Simulation summary

- V<sub>4</sub>Mn<sub>3</sub>Cs<sub>4</sub>O<sub>15</sub> (space group R3): r²SCAN+U density 3.82 g/cm³, energy above competing phases 28 meV/atom
- YKP<sub>2</sub>O<sub>6</sub> (space group P-31c): DFT-r2SCAN density 3.16 g/cm³, energy above competing phases 52 meV/atom, cohesive energy 5.69 eV/atom